Calculated properties

When a germanium atom occupying an indium lattice site in β-InSe (No. 194) (1 out of 16) is calculated with LDA (remark: doubtful: it includes the strain energy of another functional's geometry), the substitution energy E_sub is 1.30 eV.